DFT results

formula  system  theory  remark  result
layered hexagonal (held flat) Al0.75Sc0.25N with Zn on 4.17% of the cation sites and Si on 4.17% of the cation sites  stress-free, one quasi-random Al32Sc12Si2Zn2N48 cell  r²SCAN+rVV10  -  ECN(Zn) 4.4; mean bond distance of Zn to its bonded neighbours 2.075 Å; ECN(N) 4.5; mean bond distance of N to its bonded neighbours 1.988 Å
zinc blende Zn0.67Mg0.33O with Zr on 4.17% of the cation sites and compensating vacancies on 4.17% of the cation sites  stress-free, one quasi-random Zn28Mg16Zr2O48 cell  r²SCAN+rVV10  -  ECN(Zn) 3.9; mean bond distance of Zn to its bonded neighbours 1.968 Å; ECN(Mg) 4.0; mean bond distance of Mg to its bonded neighbours 1.956 Å; ECN(Zr) 4.3; mean bond distance of Zr to its bonded neighbours 2.029 Å
ZnO in the flat-layer P6_3/mmc-type hexagonal structure (planarity imposed), cation sites 12.5% occupied by Al and 6.25% vacant for charge neutrality  zero external stress, random alloy modelled by one Zn39Al6O48 SQS  r²SCAN+rVV10  -  ECN(Zn) 4.4; mean bond distance of Zn to its bonded neighbours 2.012 Å; ECN(Al) 4.6; mean bond distance of Al to its bonded neighbours 1.845 Å; ECN(O) 4.0; mean bond distance of O to its bonded neighbours 1.978 Å
tetragonal (P42/nmc) Hf0.5Zr0.5O2:Zn with Zn at a cation-site fraction of 3.12% and compensating V_O at an O-site fraction of 1.56%  in-plane cell vectors of the polar phase's (001) plane scaled by +2% biaxial strain, own orientation of lowest energy, one special quasi-random Zr16Hf15ZnO63 cell  r²SCAN+rVV10  the tetragonal cell is distorted, and is tetragonal only on average  ECN(Zn) 3.6; mean bond distance of Zn to its bonded neighbours 1.962 Å
layered hexagonal (held flat) ZnO with Be on 25% of the cation sites  clamped to the wurtzite phase's (0001) plane at +1% biaxial strain, one quasi-random Zn36Be12O48 cell  r²SCAN+rVV10  -  ECN(Zn) 3.5; mean bond distance of Zn to its bonded neighbours 1.918 Å; ECN(Be) 3.0; mean bond distance of Be to its bonded neighbours 1.574 Å; ECN(O) 2.6; mean bond distance of O to its bonded neighbours 1.750 Å
Zn0.67Mg0.33O in the flat-layer P6_3/mmc-type hexagonal structure (planarity imposed), cation sites 8.33% occupied by In and 4.17% vacant for charge neutrality  zero external stress, random alloy modelled by one Zn26Mg16In4O48 SQS  r²SCAN+rVV10  -  ECN(Zn) 4.6; mean bond distance of Zn to its bonded neighbours 2.036 Å; ECN(Mg) 4.7; mean bond distance of Mg to its bonded neighbours 2.024 Å; ECN(In) 4.7; mean bond distance of In to its bonded neighbours 2.105 Å
layered hexagonal (held flat) ZnO with S on 8.33% of the anion sites  stress-free, Zn48O44S4 cell  r²SCAN+rVV10  -  ECN(Zn) 4.0; mean bond distance of Zn to its bonded neighbours 2.026 Å; ECN(O) 4.0; mean bond distance of O to its bonded neighbours 2.011 Å; ECN(S) 5.0; mean bond distance of S to its bonded neighbours 2.281 Å